DFT results

With DFT-PBEsol, we obtain for Mn6SiGeC2 (I-42m) (remark: doubtful) a magnetic moment of 0.17 μB/atom.
With DFT-PBEsol, we obtain for As₂In₂ORb₂ (C2/m, no. 12) (remark: doubtful) a mean electronic relative permittivity of 8.316 and a long-wavelength refractive index (mean over directions) of 2.884.